Simulation summary

reaction of HCl with GaCl₂(H₂O)–NHGa(OH)₂(H₂O) (model compound for GaN) that cleaves the Ga–N linkage in aqueous solution, reactants plus 3 explicit H2O, preformed etchant complex conc. 1 M, incoming group attaches to the metal first by ωB97M-V/SMD//B3LYP-D4 (remark: this method missed its lab check; includes the metal's uptake of water; the metal may hold too few waters; forms with a further bridge, which can be much lower, were left out) -> Gibbs free energy of the reactant complex relative to the separated reactants at 25 °C -21.3 kJ mol⁻¹, Gibbs free energy of the first transition state (Ga-Cl bond formation) relative to the separated reactants at 25 °C 1.5 kJ mol⁻¹, G_rel of the intermediate after coordination of a new non-water ligand to the metal and before bond cleavage (25 °C, reference: separated reactants) -35.1 kJ mol⁻¹, ΔG‡(TS2) with respect to the separated reactants for Ga–N bond scission at 25 °C 31.0 kJ mol⁻¹, Gibbs energy ΔG of the post-reactive complex relative to the reactants at infinite separation (25 °C) -54.6 kJ mol⁻¹